First-principles data

In3P2As [P3m1], neutral In-on-P antisite (site 2 of 2), 24-atom cell; LDA; average nearest-neighbor outward relaxation at the defect site: 0.167 Å; max. displacement of host atoms: 0.174 Å
rhombohedral ZnSiCS [R3m, no. 160], (11-20) surface plane, 6.6 Å slab; PBEsol+D3(BJ); CBM depth below vacuum: 3.8 eV
MgZn4Te5 [R3m], (11-20) surface, 6.5 Å film; WC; theoretical min. direct gap: 2.081 eV
Ta3VZr4C4N4 [P3m1]; PBE (remark: doubtful: it includes the strain energy of another functional's geometry); ΔE_f: -0.7 eV/atom
rhombohedral TaTiC2 [R-3m, no. 166], (10-10) surface plane, 4.5 Å slab; PBE (remark: doubtful: it includes the strain energy of another functional's geometry); surface energy per unit area: 4.2 J/m²
2H-WTe2 [P6_3/mmc, no. 194], sheet, 4 monolayers; HSE06@PBE; theoretical band-gap energy: 1.3 eV; vs measured: WTe2 (1T'): band gap 0.06 eV (monolayer, film, epitaxial, approximate, spin-orbit gap, STS and ARPES)
trigonal Ba2OS [P3m1, no. 156], (11-20) surface plane, 9.2 Å slab; HSE06@PBE; CBM depth below vacuum: 1.6 eV
rhombohedral GaAgSbCl [R3m, no. 160], (11-20) surface plane, 8.7 Å slab; LDA; surface energy per unit area: 0.4 J/m²
WMoC [Pna21], (010) surface, 12.2 Å film; PBE; average nearest-neighbor distance: 2.086 Å; geometric slab thickness excluding atomic radii: 10.77 Å; shortest interatomic distance: 2.025 Å
TaTe2 [P63/mmc], sheet, 1 layer; PBE+D3(BJ); average nearest-neighbor distance: 2.794 Å; thickness between the outermost atoms: 3.703 Å; a: 3.625 Å
HfVS4 [P2/m]; PBE; net spin moment: 0.2 Bohr magnetons per atom
Y2Sc2InN5 [R3m]; PBE; theoretical maximum gap around the Fermi energy: 0.620 eV; theoretical occupied-unoccupied gap: 0.620 eV
vacancy-ordered double perovskite Rb2SnBr6 [Fm-3m], Cs substituting for Rb, 1 in 8; HSE06; theoretical occupied-unoccupied gap: 2.393 eV
B1 LiH, Pb substituting for Li, 1 of 27 replaced; r2SCAN+rVV10 (remark: doubtful); net magnetic moment of the simulation cell (spin only): 0.092 Bohr magnetons; maximum site-projected spin moment: 0.004 Bohr magnetons
rhombohedral ordered In0.4Ga0.6As [R3m, no. 160]; PBE; volume: 26 Å³ per atom
ZrSnS4 [P2/m], sheet, 2 layers; PET-OMat-S+D3(BJ) (machine-learned potential); energy of cleavage: 0.4 J/m²